Formula & System & Functional & Remark & log10 of the Eyring rate constant per bond (s⁻¹) at 80 °C and 1 M preassociated etchant & log10 of the Eyring rate constant per bond (s⁻¹) at 130 °C and 1 M preassociated etchant \\
\hline
the aqueous oxidation of the Si-Si bond of SiH2-Si on an edge of a ten-atom cage cut from silicon and capped with H, as on a (100) face (a cluster model of silicon) by H2SO5 & 3 further explicit waters, etchant at 1 mol/L, its parts already together, one-step oxidation & LC-ωPBE-D3(BJ)/SMD//B3LYP-D4 & this method missed its lab check; the change with temperature is unreliable & -12.5 & -10.5 \\